DFT results

formula & space group & theory & maximum PM-phase persistent d-shell moment [Bohr magnetons] & maximum instantaneous local moment of a d shell [Bohr magnetons] & quasiparticle mass enhancement 1/Z \\
\hline
Mg3Co4Ga & P4/mmm & PBEsol+DMFT & 0.582 & 1.374 & 2.071 \\